Calculated properties

Calculations on the (10-10) surface of Y3Ag3Si2Ge in P-62m (d_slab = 12.1 Å) with MACE-MPA-0 (machine-learned potential) yield a surface energy of 1.43 J/m^2. With HISS, we obtain for the (010) surface of TaWMo2 in Imm2 (6.7 Å film) a calculated band gap of 0.00 eV.